Computed values

At the HSE06 hybrid DFT level, Ba2GeSe4 (Ama2, no. 40) ((001) plane strained biaxially by -2.4%) shows a calculated smallest direct gap of 2.781 eV.
At the r2SCAN meta-GGA level, Ni2PdS4 (Cmmm, no. 65) shows a longest distance from S to its first shell of neighbours of 2.393 Å.